First-principles data

RPBE run on molybdenum cluster (n = 6) on a bare IrO2(110) substrate, most favorable adsorption geometry found, cluster unreacted with the surface (remark: the same calculation in r2SCAN+rVV10 missed its lab check; a larger cell may hold a lower, longer shape; rests on an intact structure that is metastable against reacting with the surface; the thin slab distorts) finished: energy per atom above the bulk-metal reference = 0.88 eV, cohesive energy per atom of the adsorbed cluster, including its bonding to the surface, vs. free atoms (positive = bound) = 4.77 eV, E_frag (4 + 2 atoms, fragments adsorbed) = -0.36 eV, E_frag (3 + 3 atoms, fragments adsorbed) = 0.13 eV
PBEsol run on SiO2(101)-supported Ni_3 (α-cristobalite phase, 2.4 –OSiMe3 and 2.4 –OH per nm² of surface), most favorable adsorption geometry found, cluster unreacted with the surface (remark: the same calculation in r2SCAN+rVV10 missed its lab check; an atom lies within the surface; rests on an intact structure that is metastable against reacting with the surface) finished: energy per atom above the bulk-metal reference = 2.56 eV, cohesive energy per atom of the adsorbed cluster, including its bonding to the surface, vs. free atoms (positive = bound) = 2.90 eV
r2SCAN+rVV10 run on cluster of 6 Re atoms on a MoS2 monolayer, most favorable adsorption geometry found, cluster unreacted with the surface (remark: this method missed its lab check) finished: energy per atom above the bulk-metal reference = 3.14 eV, cohesive energy per atom of the adsorbed cluster, including its bonding to the surface, vs. free atoms (positive = bound) = 4.82 eV